First-principles data

According to r2SCAN, Gd,Ti-codoped t-HfO<sub>2</sub> (P42/nmc) with 6.25% Gd and 3.12% Ti on the cation sublattice and 1.56% of O sites vacant for charge compensation (cell and ions relaxed to zero stress, single Hf<sub>29</sub>Gd<sub>2</sub>TiO<sub>63</sub> SQS cell) (remark: not checked against measurements; the tetragonal cell is distorted, and is tetragonal only on average) has an average ion-clamped dielectric constant ε<sub>∞</sub> of 4.71.

At the r2SCAN level, polar orthorhombic (Pca21) Hf0.5Zr0.5O2 with Al on 12.5% of the cation sites and Nb on 12.5% of the cation sites (stress-free, one quasi-random Hf12Zr12Al4Nb4O64 cell) (remark: not checked against measurements) shows an average ion-clamped dielectric constant ε<sub>∞</sub> of 4.82.

At the r2SCAN level, HfO<sub>2</sub> in the polar orthorhombic Pca2_1 structure with La replacing 3.12% and Sc replacing 3.12% of the cations, charge-balanced by vacancies on 1.56% of the O sites (cell and ions relaxed to zero stress, single Hf<sub>30</sub>LaScO<sub>63</sub> SQS cell) (remark: not checked against measurements) shows an average ion-clamped dielectric constant ε<sub>∞</sub> of 4.69.

At the r2SCAN+rVV10 level, monoclinic HfO<sub>2</sub>, space group P21/c, with La on 9.38% and P on 9.38% of cation sites (cell and ions relaxed to zero stress, single Hf<sub>26</sub>La<sub>3</sub>P<sub>3</sub>O<sub>64</sub> SQS cell) (remark: not checked against measurements) shows an average ion-clamped dielectric constant ε<sub>∞</sub> of 4.36.

According to r2SCAN+rVV10, the tetragonal (P42/nmc) phase of Hf<sub>0.5</sub>Zr<sub>0.5</sub>O<sub>2</sub> doped with Gd on 12.5% of cation sites, with 3.12% of the O sites vacant for charge compensation (on a (111) polar-phase template at +2% epitaxial strain, in its own energetically favored orientation, one Hf<sub>14</sub>Zr<sub>14</sub>Gd<sub>4</sub>O<sub>62</sub> quasirandom configuration) (remark: not checked against measurements; the tetragonal cell is distorted, and is tetragonal only on average) has an average ion-clamped dielectric constant ε<sub>∞</sub> of 4.78.

At the r2SCAN level, Ge-doped t-Hf<sub>0.5</sub>Zr<sub>0.5</sub>O<sub>2</sub> (P42/nmc, 25% Ge on cation sites) (cell and ions relaxed to zero stress, single Hf<sub>12</sub>Zr<sub>12</sub>Ge<sub>8</sub>O<sub>64</sub> SQS cell) (remark: not checked against measurements; the tetragonal cell is distorted, and is tetragonal only on average; the cell is held, and may deform if free) shows an average ion-clamped dielectric constant ε<sub>∞</sub> of 4.67.

At the PBEsol level, P21/c ZrO<sub>2</sub> co-doped with 12.5% Ta on the cation sublattice and 6.25% N on the anion sublattice (cell and ions relaxed to zero stress, single Zr<sub>28</sub>Ta<sub>4</sub>O<sub>60</sub>N<sub>4</sub> SQS cell) (remark: not checked against measurements) shows an average ion-clamped dielectric constant ε<sub>∞</sub> of 5.67.

At the r2SCAN+rVV10 level, O-deficient, Cr-doped monoclinic HfO<sub>2</sub> (P21/c), 12.5% of cation sites holding Cr and 3.12% of O sites empty for charge neutrality (cell and ions relaxed to zero stress, single Hf<sub>28</sub>Cr<sub>4</sub>O<sub>62</sub> SQS cell) (remark: not checked against measurements) shows an average ion-clamped dielectric constant ε<sub>∞</sub> of 4.65.

According to LDA, monoclinic Hf<sub>0.5</sub>Zr<sub>0.5</sub>O<sub>2</sub>, space group P21/c, with La on 12.5% and Ta on 12.5% of cation sites (cell and ions relaxed to zero stress, single Hf<sub>12</sub>Zr<sub>12</sub>La<sub>4</sub>Ta<sub>4</sub>O<sub>64</sub> SQS cell) (remark: not checked against measurements) has an average ion-clamped dielectric constant ε<sub>∞</sub> of 5.28.

At the PBEsol level, Ce-doped t-HfO<sub>2</sub> (P42/nmc, 6.25% Ce on cation sites) (on a (001) polar-phase template at 0% epitaxial strain, in its own energetically favored orientation, one Hf<sub>30</sub>Ce<sub>2</sub>O<sub>64</sub> quasirandom configuration) (remark: not checked against measurements) shows an average ion-clamped dielectric constant ε<sub>∞</sub> of 5.35.

At the LDA level, the tetragonal (P42/nmc) phase of ZrO<sub>2</sub> doped with Tm on 12.5% of cation sites, with 3.12% of the O sites vacant for charge compensation (cell and ions relaxed to zero stress, single Zr<sub>28</sub>Tm<sub>4</sub>O<sub>62</sub> SQS cell) (remark: not checked against measurements) shows an average ion-clamped dielectric constant ε<sub>∞</sub> of 5.43.

At the r2SCAN level, monoclinic (P21/c) Hf<sub>0.5</sub>Zr<sub>0.5</sub>O<sub>2</sub> where Gd and Sc occupy 3.12% and 3.12% of the cation sites and compensating vacancies occupy 1.56% of the O sites (cell and ions relaxed to zero stress, single Hf<sub>15</sub>Zr<sub>15</sub>GdScO<sub>63</sub> SQS cell) (remark: not checked against measurements) shows an average ion-clamped dielectric constant ε<sub>∞</sub> of 4.65.